First-principles data

## HCl/4H-SiC(11-20) at 7.5 HCl nm⁻², from the clean surface, 1.07 nm² surface cell
r²SCAN+rVV10 results
remark: from a provisional projection
arithmetic mean of the H-C ICOHP over added H atoms bonded to 1 C: -8.05 eV
mean ICOBI per H–C bond, added H with 1 C neighbors: 0.86